DFT-r2SCAN predicts that a chromium-for-gallium substitution in β-GaN (1/27 substitution) has a net spin moment of the cell of 2.963 μB and a largest spin moment on one atom of 2.440 μB.
DFT-HSE06 gives an antimony-for-selenium substitution in HfSeH2 [#160] (1/16 substitution) (remark: doubtful) a net spin moment of the cell of 0.250 μB and a largest spin moment on one atom of 0.077 μB.
DFT-r2SCAN gives a neutral Mg interstitial in MgV2O6 [C2/m] (27-atom cell) a net spin moment of the cell of 2 μB.
r2SCAN+D3(BJ)-ATM predicts that an antimony-for-titanium substitution in MgZrTiO5 [#36] (1/6 substitution) has a net spin moment of the cell of 1 μB and a largest spin moment on one atom of 0.165 μB.
DFT-r2SCAN predicts that Sb substituting for Zn (next to 4 Te) in Zn5STe4 [Cm] (1 in 25) has a net spin moment of the cell of 1 μB and a largest spin moment on one atom of 0.393 μB.
r2SCAN+D3(BJ)-ATM gives an indium-for-zinc substitution (site 2 of 4) in Mg2Zn4S5Se [#8] (1/12 substitution) (remark: doubtful: the moment doesn't fit the electron count, so bands are partly filled on this k-mesh) a net spin moment of the cell of 0.750 μB and a largest spin moment on one atom of 0.190 μB.
DFT-HSE06 predicts that an iridium-for-beryllium substitution in zinc-blende BeTe (1/27 substitution) has a net spin moment of the cell of 3 μB and a largest spin moment on one atom of 1.434 μB.
PBEsol+SOC predicts that a silver-for-magnesium substitution in wolframite-type MgWO4 (1/4 substitution) (remark: doubtful: the moment doesn't fit the electron count, so bands are partly filled on this k-mesh) has a net spin moment of the cell of 0.787 μB, a largest spin moment on one atom of 0.342 μB and a largest orbital moment on one atom, in size of 0.089 μB.
DFT-r2SCAN predicts that a potassium-for-lanthanum substitution in double perovskite MgLa2GeO6 (1/6 substitution) has a net spin moment of the cell of 2 μB and a largest spin moment on one atom of 0.360 μB.
DFT-PBEsol predicts that a neutral interstitial hydrogen atom in Rb2PdSSe [#36] (periodic cell with 30 atoms) has a net spin moment of the cell of 0.966 μB and a largest spin moment on one atom of 0.185 μB.
DFT-r2SCAN predicts that a silicon-for-arsenic substitution in CsMg4P2As [#123] (1/4 substitution) has a net spin moment of the cell of 0.999 μB and a largest spin moment on one atom of 0.120 μB.
vdW-DF2 predicts that a niobium-for-magnesium substitution in antifluorite Mg2Ge [#225] (1/32 substitution) (remark: doubtful: the moment doesn't fit the electron count, so bands are partly filled on this k-mesh) has a net spin moment of the cell of 1.324 μB and a largest spin moment on one atom of 0.719 μB.
DFT (LDA) predicts that the neutral phosphorus vacancy (site 2 of 4) in GaAl5P6 [#146] (periodic cell with 48 atoms) has a net spin moment of the cell of 0.999 μB and a largest spin moment on one atom of 0.475 μB.
DFT-PBEsol predicts that a nitrogen-for-oxygen substitution (6-fold site) in KNaGdTaO5 [#129] (1/20 substitution) (remark: doubtful) has a net spin moment of the cell of 28.76 μB and a largest spin moment on one atom of 6.876 μB.
PBEsol+U predicts that the neutral indium vacancy in Mg2InVO6 [#146] (periodic cell with 40 atoms) has a net spin moment of the cell of 3 μB and a largest spin moment on one atom of 0.595 μB.
MGGAC predicts that a neutral nitrogen interstitial in CaGa2SiN4 [#121] (periodic cell with 32 atoms) has a net spin moment of the cell of 1 μB and a largest spin moment on one atom of 0.443 μB.
DFT-r2SCAN gives Sn substituting for As in CaMgAsO4F [C2/c] (1 in 4) a net spin moment of the cell of 1 μB and a largest spin moment on one atom of 0.463 μB.
DFT-HSE06 predicts that a tungsten-for-molybdenum substitution in VTaMo2O10 [#99] (1/4 substitution) (remark: doubtful: the cells may differ in a second way, such as a distortion that only some of them made, so their differences needn't come from the stated change) has a net spin moment of the cell of 3.876 μB and a largest spin moment on one atom of 0.859 μB.
r2SCAN+D3(BJ) gives Ta substituting for Bi (site 1 of 3) in nevskite (BiSe) [P-3m1] (1 in 18) (remark: doubtful: the moment doesn't fit the electron count, so bands are partly filled on this k-mesh) a net spin moment of the cell of 1.799 μB and a largest spin moment on one atom of 0.912 μB.
DFT-PBEsol predicts that a selenium-for-chlorine substitution (site 2 of 3) in Na4AgCl5 [#12] (1/15 substitution) has a net spin moment of the cell of 1 μB and a largest spin moment on one atom of 0.453 μB.
DFT-r2SCAN predicts that a barium-for-potassium substitution (6-fold site) in K2NaBP2 [#12] (1/12 substitution) has a net spin moment of the cell of 1 μB and a largest spin moment on one atom of 0.103 μB.
DFT-PBEsol gives a chlorine-for-oxygen substitution (site 1 of 4) in LaLuNb2O8 [#3] (1/16 substitution) a net spin moment of the cell of 0.995 μB and a largest spin moment on one atom of 0.244 μB.
BEEF-vdW gives a calcium-for-lanthanum substitution in fergusonite LaNbO4 [#15] (1/4 substitution) (remark: doubtful: the moment doesn't fit the electron count, so bands are partly filled on this k-mesh) a net spin moment of the cell of 0.895 μB and a largest spin moment on one atom of 0.088 μB.
MS1 predicts that the neutral copper vacancy (14-fold site) in MgTiCu4 [#123] (periodic cell with 24 atoms) (remark: doubtful) has a net spin moment of the cell of 3.379 μB.